{"formula": "Si", "sg": "Fd-3m, no. 227", "case": "(111) cleavage through a layer of substitutional P on Si sites, P coverage of the plane 7.8 atoms nm⁻² or 1 per primitive 1×1 cell, no net cell charge, cleavage through a 2.36 Å interlayer gap", "xc": "PBEsol on rescaled r²SCAN geometries", "remark": "not checked against measurements", "change in rigid work of separation per P atom relative to the pure crystal [eV]": -1.22, "rigid-block cohesive strength estimated at the separation of maximum traction in r2SCAN [GPa]": 17.5, "relative change in peak traction compared with the pure crystal, estimated at the r2SCAN peak opening [%]": -18.3}